Crystal; Symmetry; Functional; Result
CuC8H16S4I; I4; r²SCAN+rVV10; "electron eff. mass (ab plane) 1.7 m0; electron effective mass along the c axis 1.6 m0"
Sc3Ag8; C2/m; r2SCAN; DOS at E_F 0.47 per eV per atom
Li2SrBe4O6; P4/ncc; r2SCAN; "closest Be–O contact distance 1.60 angstrom; closest Li–O contact distance 2.00 angstrom; closest Sr–O contact distance 2.58 angstrom"
C20H28N2O4; P-1; r²SCAN+rVV10; "N 2p electron count per atom (filled states) 4.0; mean energy of the filled nitrogen 2p states measured from the valence band edge -7.27 eV"